Compound	Symmetry	Case	Theory	Remark	Result
amorphous InGaZnO_x (In/Ga/Zn molar ratio 4/1/1)	-	O atom (bonded to 3 In at 2.04 to 2.11 Å), pristine, quenched model 2	HSE06 on r2SCAN geometries	such values missed their lab check; a learned potential made the glass	¹⁷O quadrupole coupling constant (C_Q) 4.70 MHz
Si-Cl cleavage by HF2⁻(aq) in SiCl(OH)2-Cl	-	associative pathway, 3 additional explicit waters, etchant concentration 1 mol/L	LC-ωPBE-D3(BJ)/SMD//B3LYP-D4	this method missed its lab check	relative Gibbs energy of the pre-reactive complex (25 °C, separated reactants as zero) 4.6 kJ/mol; ΔG_TS1 relative to the sum of the isolated reactants (Si–F bond making, T = 25 °C) 40.0 kJ/mol; G_rel of the intermediate (adduct, 25 °C, separated reactants as reference) -7.4 kJ/mol; Gibbs energy at 25 °C of the second transition state, where the silicon–chlorine bond breaks, referenced to infinitely separated reactants -0.4 kJ/mol; Gibbs free energy of the product complex relative to the separated reactants at 25 °C -54.2 kJ/mol
unmodified β-Ga2O3(010) surface	-	reaction Ga* + TaCl5(g) → [1 Ta in Ga's place, with 2 Cl adsorbed]* + GaCl3(g) at a top Ga atom (originally bonded to 3 O), 1.37 nm² surface cell	r2SCAN+rVV10	not checked against measurements; the surface is metastable, as it has a lower form	ΔE_conv -4.32 eV
neutral As atom interacting with a neutral Hf atom in vacuum	-	lowest-energy state found, classical scattering from the repulsive branch, as a function of c.m. collision energy	scalar-relativistic Hartree-Fock	not checked against measurements	momentum-transfer cross section at 100 eV 4.75 Å²; momentum-transfer cross section at 300 eV 2.99 Å²; momentum-transfer cross section at 1000 eV 1.68 Å²; momentum-transfer cross section at 3000 eV 0.942 Å²
defect complex of an oxygen vacancy and an added nitrogen atom near the a-Al2O3/a-InGaZnO4 heterointerface	-	depth in a-Al2O3 = 2.0 Å, relative to interface 1	HSE06	one site in one model	total spin moment in charge state -1 0.00 μ_B; nearest-neighbour distance of the N atom (N–Al), q = -1 1.821 Å; IAO atomic charge of N for the defect in charge state -1 -1.10 e
free-standing cubic (P-43m) ZrO2(111) slab with 5 cation layers	-	in-plane lattice relaxed, with areas as cut, bare, held to its symmetry	r2SCAN+rVV10	not checked against measurements; keeps its phase only while its symmetry is held; the k-mesh can miss a band edge	ionization potential (IP) at the face with the higher vacuum level 7.40 eV; IP (surface with the lower vacuum level) 7.29 eV; electron affinity of the surface with the higher vacuum level 3.12 eV; electron affinity (EA) on the lower-vacuum-level side 3.01 eV; calculated E_g (counting any surface states) 4.28 eV
alpha-quartz SiO2	P3221	Ge on Si's site next to P on Si's site, charge +1, C1 symmetry	r2SCAN	-	average P–O bond length over 4 bonds to the defect P 1.532 Å; total spin magnetic moment 0 μ_B
vapor-phase C3F3 splitting into neutral CF2C and CF fragments	-	parent molecule: trifluoropropargyl radical	ωB97M-V//ωB97X-D3(BJ)	not checked against measurements	bond strength (BDE, 0 K) 5.18 eV
Si(100)-(2×1), with one H on each dimer atom	-	etch step (*Si)2SiF2 + H2O(g) → (*Si)SiF2(OH) + *SiH (H2O breaking the Si-Si back bond; once the site has reacted with 1 HF), 1.18 nm² cell	ωB97M-V//r2SCAN+rVV10	r2SCAN+rVV10 missed its lab check on barriers	activation barrier relative to the adsorbed state 1.40 eV; transition state energy with respect to the separated reactants 1.13 eV; reverse activation barrier, E_a,rev 2.07 eV; overall barrier (largest rise from any state to a later one) 1.40 eV
corundum (Al2O3)	-	pair made of interstitial hydrogen and germanium at the aluminum position, C3 geometry, q = -1	r2SCAN	-	hydrogen–germanium bond distance in the defect center 1.479 Å; total spin magnetic moment 1 μ_B
bare Ru(0001) surface	-	reaction Ru(chd)(CO)3 → Ru(chd)(CO)2* + CO* (Ru(chd)(CO)3 = tricarbonyl(1,3-cyclohexadiene)ruthenium) at a full inhibitor layer of ethanol (bound by EtOH → C2H5O* + ½ H2; 5.7 per nm²), 1.57 nm² supercell, gas pressure 10 Pa	transition-state theory on rev-vdW-DF2//r2SCAN+rVV10	not checked against measurements; a spectator ligand has slipped on or left its metal; from a constrained structure, not a true saddle; the inhibitors move aside, over an unknown barrier; the top may be a constrained point on the way into the layer; with estimated vibrations	log10 of the net rate per site in s⁻¹ at 150 °C, ignoring competing reactions -9.9; log10 of the net rate per site in s⁻¹ at 250 °C, ignoring competing reactions -8.4; log10 of the net rate per site in s⁻¹ at 350 °C, ignoring competing reactions -7.4
Ta ad-cluster of 3 atoms on Al(111)	-	lowest-energy structure found, unreacted with the surface	RPBE	the same calculation in r2SCAN+rVV10 missed its lab check; includes a reaction with the surface	dissociation energy for loss of one atom as an isolated adatom 2.48 eV
P in place of Si at the CoSi(001) (B20) / TiN(111) (Ti-terminated) coincidence interface	-	area per solute 1.15 nm², supercell with 6:15 surface cells, rotation angle 0°, in-plane strains in TiN of 1.5% and -2.4%	PBEsol	not checked against measurements; an idealized interface, with no sites tried inside the TiN; the interface was relaxed in a higher electronic state	solute segregation energy to the energetically preferred site from a substitutional site in bulk CoSi (negative if bound) -0.87 eV
gas-phase reaction cod → cyclo[CH2CH2CHCHCH2CHCHCH] + H	-	cod: 1,5-cyclooctadiene	ωB97M-V//PBE0-D3(BJ)	not checked against measurements	ΔH_298K of reaction 356.6 kJ/mol
gas-phase dissociative electron attachment e⁻ + RuCp(allyl)(CO) → RuCp(allyl)⁻ + CO	-	-	B2GP-PLYP-D3(BJ)//ωB97X-D3(BJ)	not checked against measurements	thermochemical threshold at 0 K 1.66 eV
zinc–oxygen bond breaking in Zn(OH)(H2O)2–OZn(OH)(H2O)2 on reaction with NH3 in water (cluster model of an oxide of indium, gallium, zinc or tin, for example IGZO or ITO)	-	3 additional explicit H₂O, etchant at 1 mol L⁻¹, path starting with binding of the new group at the metal center	r2SCAN-D4/SMD//B3LYP-D4	this method missed its lab check; the change with temperature is unreliable; the metal has fewer neighbors than in many solids, so may react far more easily than its film; the metal may hold too few waters; ωB97M-V's barriers on metals are below measured ones; forms with a further bridge, which can be much lower, were left out	common logarithm of the transition-state theory (TST) rate per bond per second in 1 molar etchant at 80 °C 7.6